HfSn3S8 [R-3m], neutral Sn-on-S antisite (next to 3 Sn), 24-atom cell; r2SCAN; mean radial displacement of the defect's first coordination shell (positive outward) 0.024 Å; largest displacement of a host atom 0.471 Å